[r²SCAN] Hg3KCs4F12 (Im-3m, cubic): magnetic moment per atom = 0.05 μB/atom
[r2SCAN+rVV10] Ag2BaTe2 (Pnma, orthorhombic): magnetic moment per atom = 0.00 μB/atom
[r2SCANh] BaO3 (Aea2, orthorhombic): magnetic moment per atom = 0.00 μB/atom
[r²SCAN] GaPd2CeSi (P4/nmm, tetragonal) (remark: the magnetic order is undecided): magnetic moment per atom = 0.00 μB/atom
[r2SCAN+rVV10] Te17Se12 (P1): magnetic moment per atom = 0.00 μB/atom
[r²SCAN] AlSrSiN3 (Cc, monoclinic): magnetic moment per atom = 0.00 μB/atom
[r2SCAN+rVV10] Al2SbAs (P-4m2): magnetic moment per atom = 0.00 μB/atom
[r²SCAN] RuCoO4 (Cmmm, orthorhombic): magnetic moment per atom = 0.00 μB/atom
[HSE06] HgCu2Ce2 (Cmmm, orthorhombic) (remark: the magnetic order is undecided): magnetic moment per atom = 0.00 μB/atom
[r2SCAN+rVV10] anti-Ruddlesden-Popper Ba4Sb2O: magnetic moment per atom = 0.00 μB/atom
[r2SCAN+rVV10] NaGeSbTe3 (P3m1, trigonal): magnetic moment per atom = 0.00 μB/atom
[r²SCAN] Pt4Lu5 (Pnma, orthorhombic): magnetic moment per atom = 0.00 μB/atom
[r2SCAN+U] TaFe3Sr3Si2O14 (P321, trigonal) (remark: the magnetic order is undecided): magnetic moment per atom = 0.22 μB/atom
[r²SCAN] Ni15NbSb4 (C2/m, monoclinic): magnetic moment per atom = 0.00 μB/atom
[rev-vdW-DF2] boron(III) chloride (P6_3/m, hexagonal): magnetic moment per atom = 0.00 μB/atom
[r²SCAN] EuGe3 (P63/mmc): magnetic moment per atom = 0.00 μB/atom